Simulation summary

a-InGaZnO4 (low density, 4.75 g/cc), In atom (bonded to 6 O at 2.08 to 2.32 Å), pristine, quenched model 8
functional: DFT-r2SCAN
remark: such values missed their lab check, which had only other elements; a learned potential made the glass
¹¹⁵In quadrupolar coupling constant C_Q: 176 MHz
quadrupole asymmetry parameter η: 0.20